H-terminated Si(100)-(2×1) (one H per dimer atom), surface Si atom (bonded to H and 2 Si, and to C of the adsorbate; 0.1 Å above the adsorbate-free surface's top heavy atom) beside reacted acetic acid (inserted into a surface Si-Si bond), adsorbed at a surface density of 0.85 × 10¹⁴ per cm² by r2SCAN on r2SCAN+rVV10 geometries (remark: other products may be lower) → ground-state QTAIM charge of Si 1.25 e, Bader charge of Si with the core hole (hole charge included) -0.05 e
quartz (silica) (P3₂21), Pt interstitial defect, defect charge of 0 by DFT (r2SCAN) → average partial charge from Bader analysis of 2 silicon atoms 3.0 Å away from the defect center 3.23 e, net Bader charge of one oxygen atom located 3.2 Å from the centre of the defect -1.62 e, net Bader charge of one silicon atom located 3.3 Å from the centre of the defect 3.23 e, net Bader charge of one oxygen atom located 3.3 Å from the centre of the defect -1.60 e, average partial charge from Bader analysis of 2 oxygen atoms 3.4 Å away from the defect center -1.62 e, net Bader charge of one oxygen atom located 3.6 Å from the centre of the defect -1.61 e
Si-terminated bare CoSi₂(111) surface (outermost trilayer Si-Co-Si), Si atom (in SiH3; bonded to 3 H, and to Co and Si of the surface) of reacted SiH3Cl (split into SiH3 (on Co and Si) and Cl (on Co and Si)), adsorbed at a surface density of 0.91 × 10¹⁴ per cm² by r2SCAN on r2SCAN+rVV10 geometries (remark: other products may be lower) → ground-state QTAIM charge of Si 1.83 e, Bader charge of Si with the core hole (hole charge included) 0.80 e, increase in the adsorbate's Bader electron population with the core hole (an overestimate of the charge transfer) 1.07
0.25 ML O(hcp)/Ru(0001)-(2×2), Si atom (in C2H6ClSi; bonded to 2 C and Cl, and to O of the surface) of reacted SiMe2Cl2 (split into C2H6ClSi (on O and Ru) and Cl (on Ru)), adsorbed at a surface density of 0.99 × 10¹⁴ per cm² by r2SCAN on r2SCAN+rVV10 geometries (remark: other products may be lower) → ground-state QTAIM charge of Si 2.89 e, Bader charge of Si with the core hole (hole charge included) 2.28 e, increase in the adsorbate's Bader electron population with the core hole (an overestimate of the charge transfer) 0.60
bare RuAl(110) surface, Si atom (in SiH; bonded to H, and to 2 Ru of the surface; one of 2 alike) of reacted Si2H6 (split into 2 × SiH (on Ru) and 4 × H (on Ru)), adsorbed at a surface density of 1.00 × 10¹⁴ per cm² by r2SCAN on r2SCAN+rVV10 geometries (remark: other products may be lower) → ground-state QTAIM charge of Si 1.08 e, Bader charge of Si with the core hole (hole charge included) -0.06 e, increase in the adsorbate's Bader electron population with the core hole (an overestimate of the charge transfer) 1.79
NH₂/NH-terminated a-Si₃N₄ (4.3 NH₂ nm⁻², 4.3 NH nm⁻²), surface Si atom (bonded to 3 N, and to O of the adsorbate; 2.2 Å below the adsorbate-free surface's top heavy atom) beside reacted butanal (inserted into a surface Si-N bond), adsorbed at a surface density of 0.86 × 10¹⁴ per cm² by r2SCAN on r2SCAN+rVV10 geometries (remark: one small patch, and a learned potential made the glass; the surface is metastable, as it has a lower form; other products may be lower) → ground-state QTAIM charge of Si 3.10 e, Bader charge of Si with the core hole (hole charge included) 3.13 e
4H-silicon carbide (P6₃mc), C vacancy next to a Si-on-C antisite defect, 4H polytype, charge +2, on the C site with 4 Si at 1.89 Å, atom: Si with 3 C at 1.81 Å, 2.2 Å from the defect by DFT (r2SCAN) (remark: leaves out electrons in basins with no nucleus) → Si Bader charge q (ground state) 2.52 e, defect-induced change in the Bader charge on silicon -0.22 e
amorphous InGaZnO4 with 6.9 OH per nm², Si atom (bonded to 4 O, and to O of the surface) of intact adsorbed Si(OEt)4, coverage 0.86 per nm² by r2SCAN on r2SCAN+rVV10 geometries (remark: one small patch, and a learned potential made the glass; the surface is metastable, as it has a lower form; partly dissociated, with a bond stretched by over 18%; a bond of the surface opens) → ground-state QTAIM charge of Si 3.21 e, Bader charge of Si with the core hole (hole charge included) 3.35 e, increase in the adsorbate's Bader electron population with the core hole (an overestimate of the charge transfer) 0.26
bare AlN(10-10) surface, Si atom (in ClH2Si; bonded to 2 H and Cl, and to N of the surface) of reacted SiH2Cl2 (split into ClH2Si (on Al and N) and Cl (on Al)), adsorbed at a surface density of 1.08 × 10¹⁴ per cm² by r2SCAN on r2SCAN+rVV10 geometries (remark: other products may be lower) → ground-state QTAIM charge of Si 2.72 e, Bader charge of Si with the core hole (hole charge included) 2.07 e, increase in the adsorbate's Bader electron population with the core hole (an overestimate of the charge transfer) 0.43
bare (010) surface of NiSi (space group Pnma, b < a and b < c), surface Si atom (bonded to 4 Ni and Si, and to N of the adsorbate; level with the adsorbate-free surface's top heavy atom) beside intact adsorbed SiH2(NMe2)2, adsorbed at a surface density of 0.89 × 10¹⁴ per cm² by r2SCAN on r2SCAN+rVV10 geometries (remark: the thin slab distorts; the surface is metastable, as it has a lower form) → ground-state QTAIM charge of Si 0.80 e, Bader charge of Si with the core hole (hole charge included) 0.04 e
sinoite (disilicon dinitride oxide), N vacancy next to an O-on-N antisite defect, defect charge of 0 by DFT (r2SCAN) (remark: the vacancy's electrons may be shared out unevenly) → net Bader charge of one silicon atom located 1.3 Å from the centre of the defect 1.89 e, net Bader charge of one oxygen atom located 1.5 Å from the centre of the defect -1.63 e, net Bader charge of one silicon atom located 1.9 Å from the centre of the defect 2.28 e, net Bader charge of one oxygen atom located 2.2 Å from the centre of the defect -1.63 e, net Bader charge of one nitrogen atom located 2.3 Å from the centre of the defect -2.27 e, net Bader charge of one silicon atom located 2.4 Å from the centre of the defect 3.16 e
amorphous HfO2 with 6.7 OH per nm², Si atom (bonded to 3 C and Cl) of intact adsorbed SiMe3Cl, coverage 0.84 per nm² by r2SCAN on r2SCAN+rVV10 geometries (remark: one small patch, and a learned potential made the glass) → ground-state QTAIM charge of Si 2.80 e, Bader charge of Si with the core hole (hole charge included) 1.89 e, increase in the adsorbate's Bader electron population with the core hole (an overestimate of the charge transfer) 0.08
NH₂/H-terminated GaN(10-10) (one NH₂ on each top-layer Ga, one H on each top-layer N), Si atom (in C3H9Si; bonded to 3 C, and to N of the surface) of the adsorbed product of the step N-H* + SiMe3(NMe2) → N-SiMe3* + HNMe2, adsorbed at a surface density of 1.01 × 10¹⁴ per cm² by r2SCAN on r2SCAN+rVV10 geometries (remark: the product may have lower forms) → ground-state QTAIM charge of Si 2.86 e, Bader charge of Si with the core hole (hole charge included) 2.13 e, increase in the adsorbate's Bader electron population with the core hole (an overestimate of the charge transfer) 0.33
clean Mo(110), Si atom (in SiH2; bonded to 2 H, and to 4 Mo of the surface) of the adsorbed product of the step SiH2Cl* → SiH2* + Cl* (earlier: SiH2Cl2 dissociates at its bond to Cl), adsorbed at a surface density of 0.89 × 10¹⁴ per cm² by r2SCAN on r2SCAN+rVV10 geometries (remark: the product may have lower forms) → ground-state QTAIM charge of Si 0.69 e, Bader charge of Si with the core hole (hole charge included) -0.12 e, increase in the adsorbate's Bader electron population with the core hole (an overestimate of the charge transfer) 1.21
Si atom inserted into amorphous Ti₃₅Al₁₅N₅₀, initially placed in the largest voids and relaxed, averaged over sites by DFT (r2SCAN) (remark: a learned potential made the glass) → Bader charge of Si at the transition state of the easiest hop 1.39 e, QTAIM atomic volume of Si at the saddle point of the hop with the smallest migration barrier 11.5 Å3, Si magnetic moment at the saddle point of the easiest hop 0.0 μ_B, Si nearest-neighbor distance in the transition state of the easiest hop 1.79 Å
tungsten carbide (P-6m2), Si interstitial defect by DFT (r2SCAN) → partial charge on silicon from Bader analysis 1.76 e, local magnetic moment on Si 0.0 μ_B, V_rel 12.9 Å3, minimum Si-C distance 1.80 Å, minimum Si-W distance 2.33 Å
bare Rh(111), Si atom (in SiH; bonded to H, and to 3 Rh of the surface) of reacted SiH4 (split into SiH (on Rh) and 3 × H (on Rh)), coverage 1.01 per nm² by r2SCAN on r2SCAN+rVV10 geometries (remark: other products may be lower) → ground-state QTAIM charge of Si 1.67 e, Bader charge of Si with the core hole (hole charge included) 0.46 e, increase in the adsorbate's Bader electron population with the core hole (an overestimate of the charge transfer) 1.87
Ir(111), with a quarter layer of O in fcc hollows (2×2), Si atom (bonded to 3 N and H) of intact adsorbed SiH(NMe2)3, coverage 0.98 per nm² by r2SCAN on r2SCAN+rVV10 geometries (remark: at best metastable, as a reacted form is lower) → ground-state QTAIM charge of Si 2.93 e, Bader charge of Si with the core hole (hole charge included) 2.57 e, increase in the adsorbate's Bader electron population with the core hole (an overestimate of the charge transfer) 0.56
InN (P63mc), Si on N's site at the inversion domain boundary of the type IDB* on (10-10), charge -1 by DFT (r2SCAN) → QTAIM charge of Si in the site adjacent to the fault plane -0.70 e, distance between silicon and its closest atom, for Si on the site nearest the fault plane 2.416 Å, Bader charge on Si in the bulk-like region far from the fault -0.59 e, nearest-neighbor distance of Si far from the fault 2.426 Å
amorphous SiO2 between W(110) electrodes with 1.8 more O per nm², Si atom (bonded to 3 O at 1.66 to 1.78 Å and 1 W at 2.56 Å; 2.2 Å into the amorphous SiO2 from the electrode's outer plane) in a stack by DFT (r2SCAN) (remark: one small model of the interface; the stack has a lower, rebuilt form) → ground-state QTAIM charge of Si 2.06 e, electron gain Δn at the core-hole site (bands within ~1 eV of E_F) 0.02
Al₂O₃ (amorphous, bare surface), Si atom (in Cl2Si; bonded to 2 Cl, and to 2 O of the surface) of reacted SiCl4 (split into Cl2Si (on O) and 2 × Cl (on Al)), adsorbed at a surface density of 0.90 × 10¹⁴ per cm² by r2SCAN on r2SCAN+rVV10 geometries (remark: one small patch, and a learned potential made the glass; other products may be lower) → ground-state QTAIM charge of Si 3.05 e, Bader charge of Si with the core hole (hole charge included) 2.86 e, increase in the adsorbate's Bader electron population with the core hole (an overestimate of the charge transfer) 0.40
clean W(110), Si atom (in C3H9Si; bonded to 3 C, and to 3 W of the surface) of reacted SiHMe3 (split into C3H9Si (on W) and H (on W)), adsorbed at a surface density of 0.88 × 10¹⁴ per cm² by r2SCAN on r2SCAN+rVV10 geometries (remark: other products may be lower) → ground-state QTAIM charge of Si 1.78 e, Bader charge of Si with the core hole (hole charge included) 0.92 e, increase in the adsorbate's Bader electron population with the core hole (an overestimate of the charge transfer) 0.88
Ti2CN (I41/amd), Si on C's site, an ordered alloy by DFT (r2SCAN) → partial charge on silicon from Bader analysis -1.07 e, local magnetic moment on Si 0.0 μ_B, V_rel 11.2 Å3, minimum Si-Ti distance 2.29 Å
Si_W in a-WSi₂, sample mean, one value per site by DFT (r2SCAN) (remark: a learned potential made the glass) → atoms-in-molecules (AIM) charge on Si 0.00 e, Bader volume of Si 13.8 Å3, Si magnetic moment 0.0 μ_B, nearest-neighbour distance from Si 2.42 Å